Computed values

bixbyite indium sesquioxide, Bi atom occupying an In lattice site, ground-state structure at each charge state q
functional: DFT (r2SCAN)
remark: the supercell may bias an open shell's anisotropy; not checked against measurements
minimum dE_f/dε over defect orientations for biaxial tensile strain in the (001) plane, q = +1, EF at the VBM: -74 meV/%
biaxial strain coefficient of the defect formation energy ((001) plane, tensile positive), highest value over all orientations, charge state +1, Fermi energy at the valence-band edge: -70 meV/%
strain derivative of the defect formation energy for uniaxial stress along [110] (tensile strain positive), charge state +1, EF at the VBM, minimum over defect orientations: -29 meV/%
maximum strain derivative of the defect formation energy over orientations, uniaxial tension along [110], charge state +1, Fermi level at the VBM: -18 meV/%

the reaction AlH2(Cp)* → AlH(Cp)* + H* on Al/Co-terminated CoAl(110)
functional: rev-vdW-DF2
remark: this method missed its lab check
activation energy from the adsorbed reactant: 0.04 eV
TS energy vs. gas-phase reactant: -3.85 eV

Si(100)-(2×1), with one Cl on each dimer atom, reaction Cl* + MoO2Cl2 → MoO2Cl3* (bound by one of its O in the place of that Cl), 1.18 nm² cell, gas at 10 Pa
functional: transition-state theory on optB88-vdW//r2SCAN+rVV10
remark: r2SCAN+rVV10 missed its lab check on sticking probabilities; the product can fall back, so it assumes a further step that takes 1 s; with estimated vibrations
base-10 logarithm of the per-site net rate in s⁻¹ at 150 °C, assuming no competing reactions: -9.7
base-10 logarithm of the per-site net rate in s⁻¹ at 250 °C, assuming no competing reactions: -10.6
base-10 logarithm of the per-site net rate in s⁻¹ at 350 °C, assuming no competing reactions: -11.1
base-10 logarithm of the per-site net rate in s⁻¹ at 450 °C, assuming no competing reactions: -11.5

a-In-Ga-O (cation ratio In:Ga = 1:5), O atom (bonded to 2 In and 2 Ga at 1.84 to 2.64 Å), undefected host, quenched structure no. 2
functional: LAK on r2SCAN geometries
remark: such values missed their lab check; a learned potential made the glass; the sign means little, as η is near 1
¹⁷O quadrupole coupling C_Q (eQV_zz/h): -2.69 MHz

Si(SiH3)3–Br + HF reaction in water (Si–Br cleavage, cluster model of Si following a halogen etch), 1 further explicit water, etchant at 1 mol/L, associative path
functional: r2SCAN-D4/SMD//B3LYP-D4
remark: this method missed its lab check; rough, as its top isn't a saddle
effective activation Gibbs energy at 25 °C (maximum rise above the lowest preceding minimum, reactants included): 87.6 kJ/mol
log10 of the reaction rate per bond in 1/s from the Eyring equation at 25 °C with 1 M etchant: -2.5

freestanding HfO2 membrane with (110) faces and 8 cation layers, derived from the monoclinic P21/c polymorph, 3 H2O adsorbed on each surface per 38 Å² cell
functional: one-shot HSE06 on r2SCAN+rVV10 orbitals and geometries
remark: not checked against measurements; sensitive to the arrangement of H
Δ(E_vac − E_VBM) relative to the bare film (bulk VBM, mean of the two faces): -0.07 eV

Au4 cluster on Ta(110), lowest-energy 3D or upright configuration
functional: r2SCAN+rVV10
d_min(Au-Au) in the cluster: 2.71 angstrom
closest contact with a surface Ta atom: 2.69 angstrom
total Bader charge of the cluster: -2.25 e
Hirshfeld-partitioned net spin moment on the supported cluster: 0.0 μ_B
E_adh, frozen free-cluster reference (positive = bound): 12.27 eV

reaction Ru(acac)* → Ru* + acac* on Ru(10-11), acac: acetylacetonate
functional: harmonic transition-state theory on RPBE//rev-vdW-DF2
remark: the barrier may be too low, as DFT didn't follow the whole path
base-10 logarithm of the per-site reverse rate constant in s⁻¹ at 300 °C and unit coverages: 4.8

Cu self-adatom on Cu(111) with 25 at.% In in the outermost layer
functional: transition-state theory on PBEsol with r2SCAN+rVV10's prefactor
remark: not checked against measurements; the added element's arrangement is assumed; the prefactor is assumed, and may be tenfold off
surface exchange rate per path for the adatom at 25 °C: 0.0061 s⁻¹
surface exchange rate per path for the adatom at 100 °C: 5.4 s⁻¹
surface exchange rate per path for the adatom at 250 °C: 13000 s⁻¹
surface exchange rate per path for the adatom at 400 °C: 920000 s⁻¹

Mg and Nb co-doped wurtzite GaN (4.17% and 2.08% of cation sites, respectively), stress-free, Ga45Mg2NbN48 SQS supercell, one configuration
functional: DFT (PBEsol)
remark: not checked against measurements
vL along c at constant D: 7.80 km/s

AlN in the flat-layer P6_3/mmc-type hexagonal structure (planarity imposed), with B on 8.33% and Lu on 8.33% of cation sites, stress-free, Al40B4Lu4N48 SQS supercell, one configuration
functional: r2SCAN+rVV10
effective number of nearest neighbors of Al: 4.3
average bond length of Al: 1.937 angstrom
effective number of nearest neighbors of B: 2.8
average bond length of B: 1.556 angstrom
effective number of nearest neighbors of Lu: 4.5
average bond length of Lu: 2.136 angstrom

dissociation of adsorbed SiBrI3 into SiBrI2* and I* on Si-terminated NbSi2(10-12)
functional: harmonic transition-state theory on rev-vdW-DF2
remark: this method missed its lab check on barriers; it probably has a faster way to split
log10 of the forward rate coefficient in s⁻¹ at 200 °C: 12.3
log10 of the forward rate coefficient in s⁻¹ at 300 °C: 12.3
log10 of the forward rate coefficient in s⁻¹ at 400 °C: 12.4
base-10 logarithm of the per-site reverse rate constant in s⁻¹ at 300 °C and unit coverages: -2.0
log₁₀ of the surface reaction probability per collision from the gas phase at 300 °C: 0.0

single C-for-Ti substitution 1.8 Å under the terminating Si plane of C54 TiSi2(111), lattice constants ordered a < b < c, carbon displaced from the site upon relaxation
functional: RPBE on rescaled rev-vdW-DF2 geometries
remark: the same calculation in rev-vdW-DF2 missed its lab check on pure metals; the clean surface is partly reconstructed; reference state: metastable, as a structure with a displaced host atom lies lower
energy of segregation from the corresponding site 4.7 Å deep to this site (negative if favorable): -1.15 eV

the aqueous conversion of [Ta(SO4)2(OH)(H2O)3] (dodecahedral, singlet, ligand bound by 4 sulfuryl O) to [Ta(HSO4)(SO4)(OH)2(H2O)2] (pentagonal bipyramidal, singlet, ligand bound by 3 sulfuryl O, protonated at sulfuryl O), balanced by liquid water; ligand, in any protonation state: sulfate
functional: r2SCAN-D4/SMD//B3LYP-D4 with no outer waters
remark: not checked against measurements
Gibbs energy change under standard-state conditions at 25 °C: 5.7 kJ/mol

initially bare Mo(100), after adsorbing 15.2 S per nm², reaction 1/2 S2(g) → S(surface), 0.79 nm² cell
functional: rev-vdW-DF2//r2SCAN+rVV10
remark: r2SCAN+rVV10 missed its lab check; a rebuilt layer, which a real surface needn't reach; r2SCAN+rVV10's magnetism here may be an artefact
integral reaction energy at this coverage, averaged from zero coverage: -2.90 eV
coverage-averaged reaction energy, 10.1 nm⁻² → this coverage: -1.51 eV

lone B atom on a substrate-free monolayer of hexagonal BN with one vacant N site, the relaxed defect's two sides differ, and one is called the upper, where it lands from above
functional: r2SCAN+rVV10
height above the sheet's mid-plane: 0.57 Å
net atomic charge of B from Bader analysis: 0.30 e
magnetic moment in the PAW sphere of B: 0.00 μB
shortest distance from the guest B to the sheet's B: 1.63 Å
largest sheet-atom displacement: 1.03 angstrom
total magnetic moment μ_tot (spin contribution): 0.00 μ_B

3C-carborundum (F-43m), O atom occupying a C lattice site, 3C polytype, charge +1, spin 1/2, about Td symmetry, nucleus: Si with 3 C at 1.84 Å and 1 O at 2.02 Å, with the most spin, mean of 4 alike
functional: r2SCAN on HSE06 geometries
remark: the cell is far too small for this state
spin density integrated over the atom's Voronoi cell: 0.039 electrons

freestanding 2H-phase WSe2 monolayer with one Se atom replaced by O under 2% in-plane biaxial tension
functional: rev-vdW-DF2
charge state with the lowest formation energy at midgap EF: 0.00 e

Hf0.5Zr0.5O2:Ca (Pca2₁, 6.25% cation-site substitution, 3.12% of O sites vacant for charge balance), (111) epitaxial film, +2% biaxial strain, alloy modeled by one Hf15Zr15Ca2O62 SQS
functional: r2SCAN+rVV10
remark: not checked against measurements
a-axis length: 5.288 angstrom
b-axis lattice parameter: 5.089 angstrom
unit-cell edge c: 5.134 angstrom

a-Ga-Zn-O (cation ratio Ga:Zn = 1:5), Zn atom (bonded to 4 O; 3.57 Å from the defect) at an O vacancy (charge +2; the missing O was bonded to 4 Zn; nearest metals Zn at 1.9 Å, Zn at 2.4 Å, Zn at 2.7 Å, Zn at 2.8 Å and Ga at 3.1 Å)
functional: DFT (r2SCAN)
remark: such values missed their lab check; a learned potential made the glass; includes a lasting rearrangement of the glass
C_Q (e²qQ/h) of ⁶⁷Zn: 13.6 MHz
EFG asymmetry parameter η: 0.40

bare TiN film surface, (100) orientation, reaction ZnEt2 → ZnEt* + Et* (dissociative adsorption), surface cell area 1.16 nm²
functional: r2SCAN+rVV10
remark: not checked against measurements
binding energy before reaction (negative if bound): -1.27 eV
E_rxn (product vs. separated reactants): -0.72 eV

fcc metallic silver, substitutional Mo dopant
functional: DFT (r2SCAN)
remark: the same calculation in PBEsol missed its lab check
diagonal component of the isotropic elastic dipole tensor, P11 = P22 = P33 (positive for lattice expansion): 1.1 eV

antipolar HfO2 (orthorhombic, Pbca, No. 61) with site occupancies of 12.5% Ta (cation) and 6.25% N (anion), stress-free, Hf28Ta4O60N4 SQS supercell, one configuration
functional: DFT-LDA
remark: not checked against measurements
total energy relative to the ferroelectric orthorhombic phase (Pca21): -11.8 meV per formula unit

gas-phase dissociative electron attachment e⁻ + In(C5Me5)Me2 → InMe2 + C5Me5⁻
functional: PBE0-D3(BJ)//ωB97X-D3(BJ)
remark: not checked against measurements
0 K thermochemical limit for the reaction: 0.98 eV